First-principles data

RPBE//rev-vdW-DF2 predicts that the reaction Si2H6* → SiH3SiH2* + H* on Si-terminated NbSi2(10-12) precovered with 7.8 CH3O per nm² (1.53 nm² cell) (remark: the surface itself rearranges; an adsorbed state may be short-lived; the barrier may be far too high, as the top wasn't joined to the reactant; no saddle, as the path falls straight to the products) has an E_max(proposed path) − E(separately adsorbed products) of 0.34 eV.